Computed values

Within HISS+SOC, C15 NbCr₂ is found to have a density of states within about 0.2 eV of the Fermi energy of 0.558 states/eV per atom.